Simulation summary

formula & system & method & remark & result \\
\hline
gaseous Pt(CO)2(NH3) & name: amminedicarbonylplatinum & G0W0@ωB97X-D3(BJ)//ωB97X-D3(BJ) & not checked against measurements & vertical ionization energy from occupied level 1 (counted from the HOMO, degenerate levels as one) 8.3 eV; vertical ionization energy from occupied level 2 (counted from the HOMO, degenerate levels as one) 8.7 eV; vertical ionization energy from occupied level 3 (counted from the HOMO, degenerate levels as one) 9.0 eV; vertical ionization energy from occupied level 4 (counted from the HOMO, degenerate levels as one) 9.7 eV; vertical ionization energy from occupied level 5 (counted from the HOMO, degenerate levels as one) 13.5 eV; vertical ionization energy from occupied level 6 (counted from the HOMO, degenerate levels as one) 14.8 eV \\
α-cristobalite SiO$_2$(101) with a single-silanol density of 4.9 nm⁻² & reaction B-O-H* + AlMe3 → B-O-AlMe2* + CH4 (next cycle's ligand exchange; following O-H* + BCl3 → O-BCl2* + HCl and then O-BCl2* + H2O → O-BCl(OH)* + HCl and then O-BCl(OH)* + H2O → O-B(OH)2* + HCl; the grafted B is bonded to one O of the surface), slab area 1.63 nm² per cell & r²SCAN+rVV10 & - & TS bond length of the new H-C bond 1.37 angstrom; TS bond length of the new Al-O bond 1.89 angstrom; saddle-point distance R(O···H) of the bond broken in the reaction 1.27 angstrom; saddle-point distance R(Al···C) of the bond broken in the reaction 2.13 angstrom; lower limit of the transition-state imaginary vibrational frequency 989 1/cm \\